{"formula": "orthorhombic CaScNi", "sg": "Cmcm", "xc": "r2SCAN", "mean atomic volume [Å³ per atom]": 24.2}